When PtS in No. 131 (+1% (100) biaxial strain) is calculated with DFT (PBEsol), the lattice constant c is 6.130 Å, the density is 10.20 g/cm³, the mean distance to the nearest neighbour is 2.314 Å, the shortest distance from Pt to its first shell of neighbours is 2.312 Å, the longest distance from Pt to its first shell of neighbours is 2.321 Å and the strain normal to the (100) plane is -0.975 %. Experiment gives unstrained PtS (cooperite, P42/mmc) a = 3.47, c = 6.12 Å. Experiment gives unstrained PtS (cooperite, tetragonal, P42/mmc) a density of 10.04 g/cm³. We ran DFT-LDA on PdCo5 in P-6m2 (+2.4% biaxial strain in the (11-20) plane) and found that its density of states within about 0.2 eV of the Fermi level is 1.004 states/eV per atom, its spin polarisation near the Fermi level is -64.81 % and its largest spin moment on one atom is 1.723 μB.